reaction MoO2Cl2(g) + 3 SiH4(g) → Mo(s) + SiCl2(g) + 2 SiH3OH(g) + 2 H2(g)
functional: ωB97M(2) with measured sublimation enthalpies
remark: the same calculation in ωB97M-V missed its lab check
ΔH_rxn(298 K): -1.62 eV

clean AlN(10-10) slab, surface Al atom (bonded to 3 N, and to Cl of the adsorbate; level with the adsorbate-free surface's top heavy atom) beside intact adsorbed MoO2Cl2, adsorbate coverage of 1.08 per nm²
functional: r2SCAN+rVV10
remark: partly dissociated, with a bond stretched by over 18%; at best metastable, as a reacted form is lower
Al-N bond length (min): 1.84 Å
largest bond length d(Al–N): 1.96 Å
aluminum–chlorine bond distance to the adsorbate: 2.18 Å

clean α-Al₂O₃(0001) surface, etch step CH3Cl(g) → CH3 (on 1 O) + Cl (on 1 Al) (CH3Cl breaking its C-Cl bond), 1.37 nm² supercell
functional: r2SCAN+rVV10
ZPE correction to E_a (from the adsorbed state): -0.02 eV
ZPE correction to the transition-state energy (vs. separated reactants): 0.03 eV
zero-point correction to the adsorption energy before reaction: 0.05 eV
zero-point energy correction to the reaction energy, from separated reactants to product: 0.09 eV

a-InGaZnO (In:Ga:Zn = 2:2:1) with one O atom replaced by N, 3-fold O site, pre-defect distances 1.83/1.87 Å to Ga and 2.19 Å to In
functional: HSE06 hybrid DFT
remark: a learned potential made the glass; not checked against measurements, and a related check on crystals missed; a single hole may be bound too weakly; one site in one model
effective U parameter (correlation energy): 0.15 eV

the aqueous cleavage of the Si-N bond of Si(OSiH3)(NH2)2-NHSiH3 (a cluster model of silicon oxynitride) by F⁻, 3 further explicit waters, etchant at 1 mol/L, associative path
functional: ωB97M-V/SMD//B3LYP-D4
remark: this method missed its lab check
electronic energy of the exit-channel complex relative to the separated-reactant asymptote: -79.1 kJ/mol

t-ZrO₂ (P42/nmc) with 3.12% N on the anion sites and 1.56% compensating O vacancies (per O site), Zr₃₂O₆₁N₂ supercell in its lowest-energy orientation, clamped to the -2% biaxially strained (111) plane of the polar phase
functional: r2SCAN+rVV10
Z*(Zr), mean: 5.41 e
Z*(O), mean: -2.73 e
Z*(N), mean: -3.37 e

undercoordinated Si site (one dangling bond, three bonds to Si) occupied by P instead of Si near the interface between a film of Al₂O₃ and its Si(001) substrate, 0.9 Å beneath the top (001) surface of Si in contact with Al₂O₃, interface 1
functional: HISS
remark: one site in one model; shallow levels aren't counted
q for all E_F within the Si band gap: 0.00 e

cubic BP, W incorporated on the B sublattice, 1E20 defects/cc, defect charge -1, free-carrier scattering off
functional: PBEsol (partly with r2SCAN force constants) + T-matrix and Boltzmann transport
remark: the same calculation in r2SCAN missed its lab check on dopants that give free carriers; from a small supercell, whose images affect the defect strongly
decrease in the lattice contribution to the thermal conductivity at 300 K: 78 %
additional thermal resistivity at 300 K: 7.1 m K/kW

amorphous indium-gallium oxide (1:1 In:Ga), In atom (bonded to 5 O; to 6 O without the defect; 2.49 Å from the defect) at an O vacancy (charge +2; the missing O was bonded to 3 In and 1 Ga; nearest metals In at 2.2 Å, Ga at 2.3 Å, In at 2.5 Å, In at 2.6 Å and Ga at 3.8 Å)
functional: HSE06 on r2SCAN geometries
remark: such values missed their lab check, which had only other elements; a learned potential made the glass
¹¹⁵In nuclear quadrupole coupling constant (C_Q): 348 MHz

gas-phase dissociation MoO2(acac) → MoO(acac) + O, acac: acetylacetonato
functional: PBE0-D3(BJ)//ωB97X-D3(BJ)
remark: not checked against measurements; a ground state's spin is unsure
energy required to break the bond at T = 0 K: 6.33 eV

Ta₂C (P-3m1), Al dissolved, chemical potentials bounded by the elemental phases or spontaneous vacancy formation, competing compounds not considered
functional: PBEsol on r2SCAN geometries
remark: the same calculation in r2SCAN missed its lab check
equilibrium activation energy for diffusion by the Ta vacancy mechanism, relative to its most stable site (Ta-rich limit): 8.52 eV
C-rich equilibrium activation enthalpy of diffusion via V_Ta, with its most stable site as the zero of energy: 7.52 eV

the reaction WBr5* + Al* → WBr4* + AlBr* on W(110)
functional: optB88-vdW//rev-vdW-DF2
remark: the same calculation in rev-vdW-DF2 missed its lab check; the saddle has no imaginary mode on a rigid slab; close to its periodic image, so may depend on the cell's size; a lower minimum lies just before the saddle; further bonds break past the saddle; the top lies below the separated reactants or products
reaction barrier referenced to the separately adsorbed reactants: -0.16 eV

gaseous InF3, name: indium trifluoride
functional: ωB97M-V without VV10//ωB97X-D3(BJ)
total dipole moment: 0.03 D

Ti self-diffusion in bulk hcp Ti
functional: r2SCAN meta-GGA
remark: this method missed its lab check
migration barrier of the Ti self-interstitial: 0.36 eV

Co-decorated (10-12)[1-210] symmetric tilt grain boundary in hcp Ru, replacing Ru, 1.46 solute atoms per nm²
functional: DFT (PBEsol)
remark: the functionals differ on the solute's moment
magnetic moment of the Co impurity: 0.00 μ_B

hydroxylated α-cristobalite SiO₂(101) with 4.9 single silanols per nm², reaction O-Mo(NtBu)2(NMe2)* + H2O + H2O → O-Mo(NtBu)2(OH)* + HNMe2 + H2O (co-reactant's ligand exchange; following O-H* + Mo(NtBu)2(NMe2)2 → O-Mo(NtBu)2(NMe2)* + HNMe2; the grafted Mo is bonded to one O of the surface), 1.63 nm² supercell
functional: r2SCAN+rVV10
transition-state interatomic distance of the H–O bond made in the reaction: 1.63 Å
transition-state interatomic distance of the H–N bond made in the reaction: 1.32 Å
transition-state interatomic distance of the Mo–O bond made in the reaction: 2.39 Å
R(O-H) in the transition-state geometry, shorter of the two bonds broken: 1.00 Å
TS bond length of the longer of the two O–H bonds that are cleaved: 1.19 Å
TS bond length of the Mo–N bond that is cleaved: 2.10 Å